{"formula": "Ca3SeTe2", "sg": "P-3m1", "case": "on the lattice of Ca3STe2", "xc": "M06-SX", "conduction-band effective mass [m_0]": 0.33}
{"formula": "BaZn2Si", "sg": "Cmcm, no. 63", "xc": "BEEF-vdW", "atomic volume [A^3/atom]": 23.6}
{"formula": "ReFeGe", "sg": "P63/mmc", "case": "on the lattice of MnFeGe", "xc": "r²SCAN", "average nearest-neighbor distance [angstrom]": 2.489, "mean distance between the rhenium site and the 14 closest atoms [angstrom]": 2.735}
{"formula": "CaMnO2", "sg": "Pmmn, no. 59", "case": "at 2 GPa", "xc": "r²SCAN", "atomic volume [A^3/atom]": 12.1}
{"formula": "Hf2IrGa3", "sg": "R-3m, no. 166", "xc": "PET-OMat-S (machine-learned potential)", "heat of formation [eV atom⁻¹]": -0.54}
{"formula": "GdSH", "sg": "P4/nmm, no. 129", "case": "at 4 GPa", "xc": "SevenNet-0 (machine-learned potential)", "atomic volume [A^3/atom]": 15.1}
{"formula": "CoRhAl", "sg": "P3m1", "xc": "r²SCAN", "remark": "doubtful", "bulk modulus B [GPa]": 159}
{"formula": "InAl4P2As3", "sg": "I-4m2, no. 119", "xc": "SevenNet-0 (machine-learned potential)", "remark": "without LO-TO splitting", "highest phonon wavenumber at q = 0 (without LO–TO splitting) [cm⁻¹]": 395}
{"formula": "Co3Ni2Si5", "sg": "P4/mmm, no. 123", "xc": "PET-OMat-S (machine-learned potential)", "isotropic shear modulus μ (Hill approximation) [GPa]": 29.80, "Young's modulus E in the Hill approximation [GPa]": 85.00, "elastic stiffness coefficient c11 [GPa]": 206.9, "elastic stiffness coefficient c12 [GPa]": 195.0, "elastic stiffness coefficient c13 [GPa]": 176.7, "elastic stiffness coefficient c33 [GPa]": 214.7}
{"formula": "half-Heusler TiNiGe", "sg": "F-43m", "case": "+2.4% uniaxial strain along [111], other dimensions held", "xc": "DFT-LDA", "conduction-band effective mass [m_0]": 0.89}
{"formula": "GaAl3BP5", "sg": "R3m, no. 160", "case": "+0.5% biaxial strain in the (10-10) plane", "xc": "GW (G₀W₀@PBEsol)", "computed direct gap E_g,dir [eV]": 1.750}
{"formula": "La2Pd2AlInGa4", "sg": "Pmm2, no. 25", "xc": "GGA-PBEsol", "heat of formation [eV atom⁻¹]": -0.73}
{"formula": "monoclinic Cu2SiS3", "xc": "r²SCAN", "atomic volume [A^3/atom]": 17.4}
{"formula": "InHOSe", "sg": "P21/m", "xc": "HSE", "computed E_g [eV]": 1.77}
{"formula": "PdAu", "sg": "R-3m, no. 166", "case": "+3% biaxial strain in the (11-20) plane", "xc": "r²SCAN", "atomic volume [A^3/atom]": 16.8}
{"formula": "C18H15NO2", "sg": "P21", "xc": "TASK", "computed E_g [eV]": 3.76}
{"formula": "TaSn4S6Se4", "sg": "P3m1, no. 156", "xc": "HSE", "computed E_g [eV]": 0.00}
{"formula": "Pt4Ni5", "sg": "I4/mmm, no. 139", "case": "-0.8% biaxial strain in the (001) plane", "xc": "GGA-PBEsol", "density of states within about 0.2 eV of the Fermi energy [states/eV per atom]": 1.674, "spin polarization ratio near the Fermi energy [%]": -48.85, "maximum local spin moment [Bohr magnetons]": 0.701, "strain energy [meV per atom]": 1.543, "direction-averaged in-plane stress σ_ip (positive for tension) [GPa]": -2.329}
{"formula": "CoRh3Cu4Al8", "sg": "Imm2, no. 44", "case": "+1.5% biaxial strain in the (001) plane, other dimensions held", "xc": "r²SCAN", "average nearest-neighbor distance [angstrom]": 2.533, "minimum first-shell distance around Cu [angstrom]": 2.532, "first-shell Cu bond distance (max.) [angstrom]": 2.925}
{"formula": "Sn3HfSSe7", "sg": "Cm, no. 8", "case": "+1% uniaxial strain along [010]", "xc": "rVV10", "atomic volume [A^3/atom]": 26.7}
{"formula": "ZnTlN3O6", "sg": "R3, no. 146", "case": "on the lattice of CdTlN3O6", "xc": "mTASK", "remark": "doubtful", "direction-averaged hole mass m_h (harmonic mean) [m_0]": 1.679}
{"formula": "AgCu4AuSn2", "sg": "Pmm2, no. 25", "xc": "DFT-LDA", "density of states within about 0.2 eV of the Fermi energy [states/eV per atom]": 0.266}
{"formula": "Ag3AuSb4Te4", "sg": "P-1, no. 2", "case": "P-1 order with 33% unlike pairs", "xc": "PET-OMat-S (machine-learned potential)", "heat of formation [eV atom⁻¹]": -0.04}
{"formula": "C20H16Br4FeS8Se8", "sg": "P-1, no. 2", "xc": "HSE06+D3(BJ)", "computed E_g [eV]": 0.00}
{"formula": "SrSnO3", "sg": "Imma", "case": "at 5 GPa", "xc": "HSE", "computed E_g [eV]": 3.85, "experiment": "SrSnO3 (Pnma) at ambient pressure: band gap 4.0 eV (approximate value)"}
{"formula": "CoRuCuAl2", "sg": "P4mm, no. 99", "case": "+1.8% shear strain between [001] and [100]", "xc": "r²SCAN", "average nearest-neighbor distance [angstrom]": 2.483, "minimum first-shell distance around Cu [angstrom]": 2.485, "first-shell Cu bond distance (max.) [angstrom]": 3.147}
{"formula": "La12PdAuIn4", "sg": "P-62m", "xc": "r²SCAN", "heat of formation [eV atom⁻¹]": -0.50}
{"formula": "Cr3NbHf2N6", "sg": "P3m1, no. 156", "xc": "DFT-LDA", "total magnetic moment per atom [Bohr magnetons per atom]": 0.55}
{"formula": "Sr3Zn6Ga3PbGe2", "sg": "Fmm2, no. 42", "xc": "vdW-DF3-opt1", "density of states within about 0.4 eV of the Fermi energy [states/eV per atom]": 0.271}
{"formula": "Mg2Cd2S3Se", "sg": "Pmm2, no. 25", "xc": "r²SCAN", "atomic volume [A^3/atom]": 24.8}
{"formula": "LaCuO2", "sg": "P63/mmc, no. 194", "xc": "SevenNet-0 (machine-learned potential)", "isotropic shear modulus μ (Hill approximation) [GPa]": 23.76, "Young's modulus E in the Hill approximation [GPa]": 65.91, "elastic stiffness coefficient c11 [GPa]": 139.3, "elastic stiffness coefficient c12 [GPa]": 67.42, "elastic stiffness coefficient c13 [GPa]": 71.19, "elastic stiffness coefficient c33 [GPa]": 182.2}
{"formula": "Ni4SnSb", "sg": "P4mm, no. 99", "xc": "GGA-PBEsol", "atomic volume [A^3/atom]": 14.0}